{"formula": "SmBi8", "sg": "P-3m1", "case": "(10-16) surface", "xc": "r2SCAN+rVV10", "workfunction [eV]": 4.23}